Simulation summary

Ir on Ti's site in amorphous TiB2 (mean over sites) was studied in RPBE on r2SCAN geometries (remark: not checked against measurements; a learned potential made the glass; some hops differ from the host atom's; sites were chosen for an easy hop of the host's atom), where its dopant–vacancy pair binding energy, adjacent Ti vacancy, positive if attractive equals 0.06 eV and its activation energy of the vacancy hop relative to that of Ti itself (difference in barriers minus vacancy binding) equals -0.43 eV.